{"formula": "Nb3Te0.25Pt0.75", "sg": "Pm-3n", "case": "random alloy", "xc": "DFT-r2SCAN", "⟨dNN(Nb–Te)⟩ [Å]": 2.92, "⟨dNN(Nb–Pt)⟩ [Å]": 2.90}
{"formula": "AlSb0.255P0.745", "sg": "F-43m, no. 216", "case": "configurationally random alloy", "xc": "r²SCAN+rVV10", "⟨dNN(Al–Sb)⟩ [Å]": 2.60, "⟨dNN(Al–P)⟩ [Å]": 2.39}
{"formula": "Cd0.75Zn0.25GeP2", "sg": "I-42d, no. 122", "case": "configurationally random alloy", "xc": "DFT-r2SCAN", "⟨dNN(Cd–P)⟩ [Å]": 2.55, "⟨dNN(Zn–P)⟩ [Å]": 2.41}
{"formula": "Ga0.733Ru0.267Sb", "sg": "F-43m", "case": "random alloy", "xc": "r²SCAN+rVV10", "⟨dNN(Ga–Sb)⟩ [Å]": 2.65, "⟨dNN(Ru–Sb)⟩ [Å]": 2.53}
{"formula": "Ni0.75Zn0.25O", "sg": "Fm-3m", "case": "random alloy", "xc": "r²SCAN+U", "⟨dNN(Ni–O)⟩ [Å]": 2.10, "⟨dNN(Zn–O)⟩ [Å]": 2.12}
{"formula": "Zn0.75Mn0.25Se", "sg": "F-43m, no. 216", "case": "configurationally random alloy", "xc": "DFT-r2SCAN", "⟨dNN(Zn–Se)⟩ [Å]": 2.46, "⟨dNN(Mn–Se)⟩ [Å]": 2.52}
{"formula": "Ba0.125Sr0.875Cu2O2", "sg": "I41/amd, no. 141", "case": "configurationally random alloy", "xc": "DFT-r2SCAN", "⟨dNN(Ba–O)⟩ [Å]": 2.79, "⟨dNN(Sr–O)⟩ [Å]": 2.64}
{"formula": "Ba1.5Sr0.5CuO3", "sg": "Immm, no. 71", "case": "configurationally random alloy", "xc": "DFT-r2SCAN", "⟨dNN(Ba–O)⟩ [Å]": 2.74, "⟨dNN(Sr–O)⟩ [Å]": 2.65}
{"formula": "Gd0.75Y0.25VO3", "sg": "Pnma, no. 62", "case": "configurationally random alloy", "xc": "r²SCAN+U", "⟨dNN(Gd–O)⟩ [Å]": 2.45, "⟨dNN(Y–O)⟩ [Å]": 2.43}
{"formula": "Sc0.75Mo0.25N", "sg": "Fm-3m, no. 225", "case": "configurationally random alloy", "xc": "DFT-r2SCAN", "⟨dNN(Sc–N)⟩ [Å]": 2.22, "⟨dNN(Mo–N)⟩ [Å]": 2.22}
{"formula": "Zn0.625Mg0.375GeAs2", "sg": "I-42d, no. 122", "case": "configurationally random alloy", "xc": "DFT-r2SCAN", "⟨dNN(Zn–As)⟩ [Å]": 2.47, "⟨dNN(Mg–As)⟩ [Å]": 2.58}
{"formula": "Zn0.625Mg0.375GeP2", "sg": "I-42d, no. 122", "case": "configurationally random alloy", "xc": "DFT-r2SCAN", "⟨dNN(Zn–P)⟩ [Å]": 2.38, "⟨dNN(Mg–P)⟩ [Å]": 2.50}